Calculated properties

- Ba3FeTe2I4 (space group P42/m): r²SCAN+rVV10 V/N 37.5 A^3/atom
- CuScF<sub>6</sub> (space group P2<sub>1</sub>/c): PBE V/N 14.8 A^3/atom